| Crystal | Space group | System | Functional | Ionization energy [eV] |
|---|---|---|---|---|
| Al<sub>2</sub>InN<sub>3</sub> | Cmc2<sub>1</sub> | (110) face, InAlN-terminated, with N beneath, from the bulk band edges | hybrid DFT (HSE06) | 6.27 |